Simulation summary

LaMg2Au2Zn2 (space group R-3m) by r2SCAN meta-GGA → electrons per atom (filled shells, Zn 3d) 10, band centre from the Fermi level (filled shells, Zn 3d) -7.47 eV
PrCdTl (space group P63/mmc) by r2SCAN meta-GGA → mean Bader basin volume (Pr) 24.1 Å³, mean Bader basin volume (Cd) 25.5 Å³, mean Bader basin volume (Tl) 32.5 Å³